Simulation summary

## hydroxylated monoclinic HfO2(-111), with 2.3 terminal OH and 2.3 bridging OH per nm², band of the bend of OH bonded to two Hf (the 3rd highest in wavenumber of 5 such; 2 modes per cell) at the reacting site after the step O-H* + TiCl4 → O-TiCl3* + HCl, 1.3 nm² cell
rev-vdW-DF2 results
remark: not checked against measurements; the product may have lower forms
absolute IR intensity A per cell (E-field perpendicular to the surface): 14 km/mol

## GaAl7N8 in Cm, Au on Al's site, an ordered alloy, on the 2a site with 4 N neighbours at a mean 1.90 Å
DD-RSH-CAM results
zero-phonon line energy E_ZPL for capture of a hole by the defect with charge -2: 3.21 eV
lattice reorganization energy λ (h⁺ capture, initial q = -2): 0.61 eV
mean phonon energy ħω for hole capture at q = -2: 72 meV
HR factor S, lower limit (h⁺ capture, charge state -2): 8.4
classical barrier ΔEb for non-radiative hole capture in the -2 charge state: 2.79 eV
emission maximum assuming radiative hole capture by a center of charge -2: 2.60 eV

## zinc-blende GaP in F-43m, Si on Ga's site next to a vacancy of Ga, charge -1, spin 1/2, about C1 symmetry, nucleus: Ga with 4 P at 2.35 to 2.38 Å, 2.35 Å from the atom with the most spin
HSE06 hybrid DFT results
local spin population from Voronoi analysis: 0.009 electrons
s contribution to the site's PAW-sphere spin magnetisation: -0.003 electrons
Np↑ − Np↓ in the atom's PAW sphere: -0.002 electrons
d contribution to the site's PAW-sphere spin magnetisation: 0.010 electrons

## amorphous InGaO_x (In/Ga = 2/1), In atom (bonded to 6 O at 2.11 to 2.26 Å), no defects, quench #3
LAK on r2SCAN geometries results
remark: such values missed their lab check, which had only other elements; a learned potential made the glass
¹¹⁵In C_Q: 147 MHz